First-principles data

Compound	Space group	Case	Functional	Remark	Result
DyAgCu4	I-4m2, No. 119	-	GGA-PBEsol	-	density of states within about 0.4 eV of the Fermi level 1.200 states/eV per atom; spin polarisation near the Fermi level -59.99 %; largest spin moment on one atom 4.765 μB
Ti5V3C2N2	Cm, No. 8	substitutional boron impurity at the carbon site (B_{C}) (next to 3 Ti and 3 V), 1 out of 4	HSE06	doubtful: it includes the strain energy of another functional's geometry	substitution energy 0.9 eV
Nb9Ni2Pt16	C2/m, No. 12	intermediate pair	HSE06	-	density of states within about 0.4 eV of the Fermi level 0.455 states/eV per atom
L12 Ni3Ge	Pm-3m, No. 221	substitutional manganese impurity at the germanium site (Mn_{Ge}), 1 out of 8	r2SCAN+rVV10	-	substitution energy 0.5 eV
HfPdIn2	P4/mmm, No. 123	-	r²SCAN	-	density of states within about 0.4 eV of the Fermi level 0.383 states/eV per atom
Tl3AsSe3 (thallium arsenic selenide)	R3m, No. 160	neutral thallium-site vacancy (V_{Tl}), 28-site supercell, all Δμ = 0 relative to the elemental phases	MACE-MPA-0 (machine-learned potential)	-	defect formation energy 0.7 eV
2H-tungsten diselenide	-	substitutional ruthenium impurity at the tungsten site (Ru_{W}), 1 out of 8	LDA	doubtful: the moment doesn't fit the electron count, so bands are partly filled on this k-mesh	net spin moment of the cell 0.922 μB; largest spin moment on one atom 0.409 μB
Hf2GeN	P6_3/mmc, No. 194	-	GGA-PBEsol	without LO-TO splitting	top optical phonon 546 cm-1
ordered CoIn0.2Al0.8(101) surface	P4/mmm, No. 123	thickness t = 11.1 Å	HISS	-	net moment 0.7 μB/atom
SrPbSe2	P4/mmm, No. 123	-	vdW-DF3-opt2	doubtful: it includes the strain energy of another functional's geometry	energy of formation -1.4 eV/atom
WPtNi2(100) surface	I-4m2, No. 119	thickness t = 3.6 Å	HSE06	-	theoretical band gap 0.0 eV
Ti2Rh(001) surface	Cmcm, No. 63	thickness t = 10.9 Å	r²SCAN	-	mean distance to the nearest neighbour 2.608 Å; distance between the film's outermost nuclei 8.999 Å; shortest distance between two atoms 2.509 Å
VPd2Ag	P4/mmm, No. 123	-	GGA-PBEsol	-	elastic Debye temperature 345.5 K
Sn3Si4C3	P1, No. 1	substitutional boron impurity at the carbon site (B_{C}) (site 3 of 3), 1 out of 9	LDA	doubtful: it includes the strain energy of another functional's geometry	substitution energy -0.8 eV
W3CrB4(100) surface	Imm2, No. 44	thickness t = 6.1 Å	r²SCAN	-	surface energy 3.8 J/m2
PtNi3Si4(010) surface	P2_1/m, No. 11	thickness t = 3.4 Å	r2SCAN+rVV10	doubtful: it includes the strain energy of another functional's geometry	surface energy 1.8 J/m2